Compound  Space group  System  Functional  Surface energy γ [J/m2]
tetragonal Nb3B2  P4/mbm, tetragonal  (310) face  PBEsol  3.56